DFT results

When Ca₃Au₂Sn₂ (C2/m) is calculated with r2SCAN, the mean imaginary part of the interband dielectric function from 800 to 2500 nm is 18. We ran r2SCAN on La₂Ni₃Si₂ (P2₁/c) and found that its mean imaginary part of the interband dielectric function from 800 to 2500 nm is 40. When La2RuGe (P21/m) is calculated with r2SCAN, the mean imaginary part of the interband dielectric function from 800 to 2500 nm is 40. When HfTi4Ir5 (P4/mmm) is calculated with r2SCAN, the mean imaginary part of the interband dielectric function from 800 to 2500 nm is 23. When MgPd₉Sn₂ (P4/mmm) is calculated with r2SCAN, the mean imaginary part of the interband dielectric function from 800 to 2500 nm is 43. When YNi₂RuB (P4/mmm) is calculated with r2SCAN, the mean imaginary part of the interband dielectric function from 800 to 2500 nm is 33. When Au₃Ga (Imm2) is calculated with r2SCAN, the mean imaginary part of the interband dielectric function from 800 to 2500 nm is 41. We ran r2SCAN on HfCoAl2 (Cmcm) and found that its mean imaginary part of the interband dielectric function from 800 to 2500 nm is 29. We ran r2SCAN on Hf₃GeAs₂ (Immm) and found that its mean imaginary part of the interband dielectric function from 800 to 2500 nm is 9.3. When Hf3Ru3GeAs2 (P-62m) is calculated with r2SCAN, the mean imaginary part of the interband dielectric function from 800 to 2500 nm is 22. We ran r2SCAN on PaRuB₄ (Cmmm) and found that its mean imaginary part of the interband dielectric function from 800 to 2500 nm is 29. When Y₄PdS₃ (Cmmm) is calculated with r2SCAN, the mean imaginary part of the interband dielectric function from 800 to 2500 nm is 25. We ran r2SCAN on Ti₅Sn₂C₃ (R3̄m) and found that its mean imaginary part of the interband dielectric function from 800 to 2500 nm is 30. When FeRhAu2 (P4mm) is calculated with r2SCAN, the mean imaginary part of the interband dielectric function from 800 to 2500 nm is 46. When FePt₄Au (P4/mmm) is calculated with r2SCAN, the mean imaginary part of the interband dielectric function from 800 to 2500 nm is 47. When YNi₂Ga₃ (P6/mmm) is calculated with r2SCAN, the mean imaginary part of the interband dielectric function from 800 to 2500 nm is 21.